Simulation summary

diamond cubic Si [Fd$\bar{3}$m, cubic], (Te$_\text{Si}$–As$_\text{Si}$) defect complex, ground-state structure at each charge state q / DFT (r2SCAN) (remark: the pair may not be bound) / relaxation volume ΔV$_{rel}$ of the +2 charge state, Fermi energy at the valence band edge: 17.8 Å^3 / ΔV$_{rel}$ (q = +2, E$_F$ = E$_C$): 12.1 Å^3 / dE_f/dε_∥ ((001) biaxial strain, tension positive, charge state +2, E$_F$ = E$_{VBM}$): -136 meV/% / rate of change of the formation energy with uniaxial-stress tensile strain along [110], q = +2, Fermi energy at the valence band edge, lowest value over orientations: -92 meV/% / maximum strain derivative of the defect formation energy over orientations, uniaxial tension along [110], charge state +2, Fermi level at the VBM: -35 meV/%
HCl/m-WO$_3$(001) at a coverage of 2.8 HCl per nm², starting from the clean surface, 1.08 nm^2 surface supercell / r2SCAN+rVV10 (remark: from a provisional projection) / average ICOHP of the Cl-W bonds for added Cl coordinated to 1 W: -4.20 eV / average covalent bond order ICOBI between Cl and W for newly added Cl bonded to 1 W: 0.68
HfO2 [Pca21], Sc on Hf's site next to Ta on Hf's site, in its lowest form at each charge / DFT (r2SCAN) (remark: not checked against measurements) / relaxation volume ΔV$_{rel}$ of the -1 charge state, Fermi energy at the valence band edge: -0.1 Å^3 / ΔV$_{rel}$ (q = -1, E$_F$ = E$_C$): -1.9 Å^3
a-In–Ga–Zn–O with cation ratio In:Ga:Zn = 3:1:1, O atom (bonded to 3 In and 1 Zn; 3.51 Å from the defect) at interstitial H (charge -1; as a hydroxyl; nearest metals Ga at 2.4 Å, In at 2.5 Å, In at 2.6 Å, Ga at 2.9 Å and In at 3.1 Å) / LAK on r2SCAN geometries (remark: such values missed their lab check; a learned potential made the glass; it may ionize in a larger cell; metals trap two of the electrons, and in HSE06 such forms are almost never as stable as charge +1; includes a lasting rearrangement of the glass) / C_Q(¹⁷O): 2.74 MHz
Fe/Cu(110) (single adatom) / transition-state theory on r2SCAN+rVV10 (remark: this method missed its lab check on barriers; the adatom is metastable, as it's lower once it enters or rearranges the surface) / Γ$_{hop}$ per path in the second easiest direction at 25 °C: 1.2e-13 s⁻¹ / Γ$_{hop}$ per path in the second easiest direction at 100 °C: 1.7e-08 s⁻¹ / Γ$_{hop}$ per path in the second easiest direction at 250 °C: 0.013 s⁻¹ / Γ$_{hop}$ per path in the second easiest direction at 400 °C: 24 s⁻¹
unmodified nickel (111), ordered monolayer of the phosphonic acid C7H9O3P (R-PO(OH)2 → RPO3H* + ½ H2, R = benzyl), 3.21 × 10¹⁴ molecules/cm², 1 per cell / rev-vdW-DF2 (remark: this kind of calculation missed its lab check; such changes were mostly too negative) / work function change upon coating: -1.50 eV
amorphous gallium zinc oxide (5:1 Ga:Zn) with one O replaced by Cl, at the oxygen site whose three bonds to gallium measured 1.86, 1.86 and 1.95 Å before defect formation / hybrid DFT (HSE06) (remark: a learned potential made the glass; not checked against measurements; one site in one model; one of its charges may have a lower form; the ion has left its site, so it's more like an interstitial near a neutral vacancy; includes a lasting rearrangement of the glass) / (+1/−1) level's depth below the conduction band minimum: 0.07 eV
Cu$_3$Sn [Pmmn, orthorhombic], cleavage along the (100) plane, D0a structure, cell setting with b the shortest and a the longest axis / DFT (r2SCAN) (remark: this method missed its lab check; leaves out plastic flow and lattice trapping) / Griffith K_Ic for the least tough crack-front direction: 0.52 MPa m^0.5 / maximum Griffith mode-I fracture toughness over crack-front directions: 0.59 MPa m^0.5
a Ga dangling bond (backed by two As and one O) near the interface of Al2O3 on cation-terminated In0.5Ga0.5As(001), 0.5 Å into the In0.5Ga0.5As from interface 1, the upper cation-terminated (001) face of In0.5Ga0.5As against Al2O3, total charge 0, reaction: among the atoms of Ga• + HCl, a step that breaks As-In, In-O, O-Al and Cl-H and forms In-O, In-Cl, Ga-H and Al-O / DFT (r2SCAN) (remark: one path at one site in one model; an end point may not be fully relaxed; not checked against measurements) / E$_{FS}$ − E(DB⁰) − E(HCl, gas): -0.49 eV
tetragonal SrTiO3 [I4/mcm], Zn on Ti's site, charge -1, spin 1/2, about C1 symmetry, nucleus: O with 2 Ti at 1.98 to 2.10 Å and 3 Sr at 2.70 to 2.80 Å, 2.34 Å from the atom with the most spin / PBEsol on HSE06 geometries (remark: this charge is never the stable one; some of the distortion may be the host's own) / ¹⁷O Fermi contact term: -27.1 MHz / anisotropic ¹⁷O hyperfine coupling constant b (A∥ = a + 2b): -53.4 MHz / ¹⁷O quadrupole coupling constant: -5.23 MHz / atomic spin population (Voronoi partitioning): 0.353 electrons
amorphous Ga-Zn oxide (Ga:Zn = 1:2), O atom (bonded to 4 Zn; 3.39 Å from the defect) at an O vacancy (charge 0; the missing O was bonded to 1 Ga and 2 Zn; nearest metals Zn at 1.6 Å, Zn at 1.6 Å, Ga at 1.6 Å, Zn at 3.3 Å and Zn at 3.4 Å) / LAK on r2SCAN geometries (remark: such values missed their lab check; a learned potential made the glass) / C_Q(¹⁷O): 1.53 MHz
Hf(NH$_3$)Br$_3$(a) → Hf(NH$_3$)Br$_2$(a) + Br(a) on HfN(100)-Hf/N / harmonic transition-state theory on optB88-vdW//rev-vdW-DF2 (remark: the same calculation in rev-vdW-DF2 missed its lab check on barriers) / log₁₀ of the forward rate constant k$_f$ (s⁻¹) at 200 °C: 9.5 / log₁₀ of the forward rate constant k$_f$ (s⁻¹) at 300 °C: 10.1 / log₁₀ of the forward rate constant k$_f$ (s⁻¹) at 400 °C: 10.4 / log10 of the backward rate constant in site⁻¹ s⁻¹ at 300 °C and unit coverages: 9.5
a-In–Ga–Zn–O with cation ratio In:Ga:Zn = 5:1:3, In atom (bonded to 5 O at 2.01 to 2.50 Å), undefected host, quenched structure no. 5 / r2SCAN with semicore states (remark: such values missed their lab check, which had only other elements; a learned potential made the glass) / ¹¹⁵In NQCC (C_Q): 341 MHz
normal spinel MgAl$_2$O$_4$, point defect Zn$_\text{Mg}$, at the chemical-potential limit giving the lowest formation energy, Δμ(Zn) = 0 eV, Δμ(Mg) = -2.5 eV (elemental references) / r2SCAN with HSE06 band edges (remark: the defect may not keep this charge in a larger cell; not checked against measurements) / formation energy in the -1 charge state with the Fermi level at the valence band maximum: 7.94 eV
Li+Si co-substituted rocksalt GaN (cation-site fractions: 2.08% Li, 4.17% Si), zero pressure, one Ga$_{45}$Si$_2$LiN$_{48}$ SQS / DFT (r2SCAN) (remark: the same calculation in r2SCAN+rVV10 missed its lab check) / energy difference from the wurtzite phase, E − E$_{wurtzite}$: 905.5 meV per formula unit
gaseous MoO(NH2)(iPr-amd), name: amido(N,N'-diisopropylacetamidinato)oxomolybdenum / ωB97M-V//ωB97X-D3(BJ) (remark: not checked against measurements) / adiabatic ionization energy: 6.01 eV